Calculated properties

Q: What does B2GP-PLYP-D3(BJ)//ωB97X-D3(BJ) give for the gas-phase dissociative electron attachment e⁻ + Zr(OMe)4(NHMe2) → Zr(OMe)4⁻ + HNMe2 (remark: not checked against measurements)?
A: The E$_{th}$ (thermochemical, 0 K) is 1.37 eV.

Task: estimate the B2GP-PLYP-D3(BJ)//ωB97X-D3(BJ) result for the gas-phase dissociative ionization e⁻ + NiF(iPr-amd) → NiF + iPr-amd⁺ (rearranged) + 2 e⁻ (iPr-amd: N,N'-diisopropylacetamidinato) (remark: not checked against measurements).
Answer: E$_{th}$ (thermochemical, 0 K) 9.07 eV

Q: What does B2GP-PLYP-D3(BJ)//ωB97X-D3(BJ) give for the gas-phase dissociative ionization e⁻ + MnCp(CO)2(PF3) → Mn(CO)2(PF3) + Cp⁺ + 2 e⁻ (remark: not checked against measurements; the double hybrid and the other functionals disagree; spin-contaminated)?
A: The E$_{th}$ (thermochemical, 0 K) is 14.59 eV.

Q: What does PBE0-D3(BJ)//ωB97X-D3(BJ) give for the gas-phase dissociative electron attachment e⁻ + Si(OMe)3(Me-amd) → Si(OMe)2(Me-amd) + OCH3⁻ (Me-amd: N,N'-dimethylacetamidinato) (remark: not checked against measurements)?
A: The E$_{th}$ (thermochemical, 0 K) is 3.03 eV.

Task: estimate the r2SCAN-D4//ωB97X-D3(BJ) result for the gas-phase ion-pair formation e⁻ + IrCp(CO)(thf) → Ir(CO)(thf)⁺ + Cp⁻ + e⁻ (thf: tetrahydrofuran) (remark: not checked against measurements).
Answer: E$_{th}$ (thermochemical, 0 K) 8.38 eV

Task: estimate the PBE0-D3(BJ)//ωB97X-D3(BJ) result for the gas-phase dissociative ionization e⁻ + SiEt(NMe2) → SiEt + NMe2⁺ (rearranged) + 2 e⁻ (remark: not checked against measurements).
Answer: E$_{th}$ (thermochemical, 0 K) 9.73 eV

Q: What does CCSD(T)//ωB97X-D3(BJ) give for the gas-phase ion-pair formation e⁻ + RhCp(NH3) → Rh(NH3)⁺ + Cp⁻ + e⁻ (remark: not checked against measurements)?
A: The E$_{th}$ (thermochemical, 0 K) is 7.88 eV.

Q: What does PBE0-D3(BJ)//ωB97X-D3(BJ) give for the gas-phase dissociative ionization e⁻ + Si(NMe2)3(NEtMe) → Si(NMe2)2(NEtMe) + NMe2⁺ (rearranged) + 2 e⁻ (remark: not checked against measurements)?
A: The E$_{th}$ (thermochemical, 0 K) is 9.90 eV.

Task: estimate the PBE0-D3(BJ)//ωB97X-D3(BJ) result for the gas-phase dissociative electron attachment e⁻ + GeCl3(hfac) → GeCl2(hfac)⁻ (rearranged) + Cl (hfac: hexafluoroacetylacetonato) (remark: not checked against measurements).
Answer: E$_{th}$ (thermochemical, 0 K) -0.64 eV

Task: estimate the ωB97M-V//ωB97X-D3(BJ) result for the gas-phase dissociative electron attachment e⁻ + Ru(vtms)(CO)3 → Ru(vtms)(CO)2⁻ + CO (vtms: vinyltrimethylsilane) (remark: not checked against measurements).
Answer: E$_{th}$ (thermochemical, 0 K) -0.16 eV

Q: What does r2SCAN-D4//ωB97X-D3(BJ) give for the gas-phase ion-pair formation e⁻ + MoO2(NH2)(iPr-amd) → MoO(NH2)(iPr-amd)⁺ + O⁻ + e⁻ (iPr-amd: N,N'-diisopropylacetamidinato) (remark: not checked against measurements)?
A: The E$_{th}$ (thermochemical, 0 K) is 10.28 eV.

Q: What does ωB97M-V//ωB97X-D3(BJ) give for the gas-phase dissociative ionization e⁻ + As(OH)(OiPr)2 → As(OiPr)2 + OH⁺ + 2 e⁻ (remark: not checked against measurements)?
A: The E$_{th}$ (thermochemical, 0 K) is 16.86 eV.

Task: estimate the PBE0-D3(BJ)//ωB97X-D3(BJ) result for the gas-phase ion-pair formation e⁻ + Mn(OH)(Me-amd) → Mn(OH)⁺ + Me-amd⁻ + e⁻ (Me-amd: N,N'-dimethylacetamidinato) (remark: not checked against measurements).
Answer: E$_{th}$ (thermochemical, 0 K) 9.61 eV

Q: What does PBE0-D3(BJ)//ωB97X-D3(BJ) give for the gas-phase dissociative electron attachment e⁻ + LaEt2(OH) → LaEt2⁻ (rearranged) + OH (remark: not checked against measurements)?
A: The E$_{th}$ (thermochemical, 0 K) is 4.67 eV.

Q: What does CCSD(T)//ωB97X-D3(BJ) give for the gas-phase ion-pair formation e⁻ + SbH2(OtBu) → SbH2⁻ + OtBu⁺ (rearranged) + e⁻ (remark: not checked against measurements)?
A: The E$_{th}$ (thermochemical, 0 K) is 7.41 eV.

Q: What does B2GP-PLYP-D3(BJ)//ωB97X-D3(BJ) give for the gas-phase dissociative ionization e⁻ + LaCl3(NMe3) → LaCl2(NMe3)⁺ + Cl + 2 e⁻ (remark: not checked against measurements)?
A: The E$_{th}$ (thermochemical, 0 K) is 10.63 eV.